First-principles data

Crystal	Space group	System	Theory	Density of states N(E) averaged over approximately EF ± 0.4 eV [states/eV per atom]
TiNb2MoSi8	C222, #21	neutral Si vacancy (VSi) (next to 1 Mo, 2 Nb, 9 Si and 2 Ti), 24-atom supercell	PBE	0.385
NiAl4	R-3m, #166	neutral native Al interstitial (Al_i), 35-atom supercell	PBE	0.399